Computed values

Mg$_{6}$AgIn (P4/mmm) / PBE / unit-cell edge length a: 4.423 Å / c-axis lattice parameter: 8.820 Å
Li$_{2}$MgSi (P$\bar{4}$3m), phosphorus incorporated on the silicon sublattice, 1 in 8 / PBEsol / unit-cell edge length a: 6.310 Å / average bond length at the dopant site (14 nearest neighbors): 2.960 Å / volume change per atom: -0.362 %
ordered Sn$_{0.5}$GeSi$_{1.5}$N$_{4}$ (Pm), antimony incorporated on the germanium sublattice (site 1 of 2), 1 in 4 / PBEsol / unit-cell edge length a: 7.972 Å / unit cell dimension b: 3.080 Å / c-axis lattice parameter: 8.042 Å / average bond length at the dopant site (4 nearest neighbors): 2.062 Å / volume change per atom: 3.408 %
Nb$_{6}$AlAs (Pm$\bar{3}$) / PBEsol / unit-cell edge length a: 5.111 Å
M-type lutetium tantalate (C2/c) / PBEsol / unit-cell edge length a: 6.883 Å / unit cell dimension b: 10.79 Å / c-axis lattice parameter: 5.017 Å
Pt2S3Te, sheet / PBE+D3(BJ) / unit-cell edge length a: 3.678 Å / unit cell dimension b: 6.369 Å / mean distance to the closest neighbouring atom: 2.465 Å / thickness t measured between outermost atomic centres: 7.551 Å / avg. distance from S to its 3 NNs: 2.439 Å
PbS$_{2}$ (lead(IV) sulfide) (I4/mcm), arsenic incorporated on the sulfur sublattice, 1 in 16 / PBEsol / unit-cell edge length a: 6.060 Å / c-axis lattice parameter: 7.506 Å / mean nearest-neighbor distance d$_{NN}$ of the dopant site: 2.245 Å / volume change per atom: 0.474 %
GaB$_{6}$As (C2) / r²SCAN / unit-cell edge length a: 10.52 Å / unit cell dimension b: 12.92 Å / c-axis lattice parameter: 6.271 Å
ordered GaSe$_{0.5}$S$_{0.5}$ (P$\bar{6}$m2) / PBE+D3(BJ) / unit-cell edge length a: 3.694 Å / c-axis lattice parameter: 15.60 Å
B$_{6}$P$_{5}$As (Cm), silicon incorporated on the phosphorus sublattice (site 5 of 5), 10% Si / r²SCAN / unit-cell edge length a: 10.77 Å / unit cell dimension b: 3.237 Å / c-axis lattice parameter: 9.172 Å / average bond length at the dopant site (4 nearest neighbors): 2.016 Å / volume change per atom: 0.642 %
Si$_{2}$GeN$_{4}$ (P2$_{1}$/m), oxygen incorporated on the nitrogen sublattice (site 2 of 4), 1 in 16 / r²SCAN / unit-cell edge length a: 7.746 Å / unit cell dimension b: 2.975 Å / c-axis lattice parameter: 7.804 Å / average bond length at the dopant site (3 nearest neighbors): 1.814 Å / volume change per atom: 1.400 %
Mg$_{6}$SiSnGe (Imm2) / PBE / unit-cell edge length a: 4.624 Å / unit cell dimension b: 6.534 Å / c-axis lattice parameter: 13.82 Å / calculated density: 2.906 g/cm³ / mean distance to the closest neighbouring atom: 2.787 Å / shortest interatomic distance d$_{min}$: 2.765 Å
trigonal selenium, antimony on a lattice site, 1 in 27 / r2SCAN+D3(BJ) / unit-cell edge length a: 4.269 Å / c-axis lattice parameter: 5.076 Å / average bond length at the dopant site (2 nearest neighbors): 2.624 Å / volume change per atom: -1.745 %
Mo$_{3}$TlSe$_{3}$ (P6$_{3}$/m), indium incorporated on the thallium sublattice, 1 in 4 / PBEsol / unit-cell edge length a: 8.846 Å / c-axis lattice parameter: 4.472 Å / average bond length at the dopant site (12 nearest neighbors): 3.453 Å / volume change per atom: -0.682 %
ordered CdS$_{0.6}$Se$_{0.4}$ (I$\bar{4}$m2) / r²SCAN / unit-cell edge length a: 4.236 Å / c-axis lattice parameter: 29.84 Å / calculated density: 5.063 g/cm³ / mean distance to the closest neighbouring atom: 2.582 Å / shortest interatomic distance d$_{min}$: 2.555 Å
HfSSe (P3m1) / PBE+D3(BJ) / unit-cell edge length a: 3.655 Å / c-axis lattice parameter: 5.926 Å / calculated density: 7.013 g/cm³ / mean distance to the closest neighbouring atom: 2.579 Å / avg. distance from Se to its 3 NNs: 2.668 Å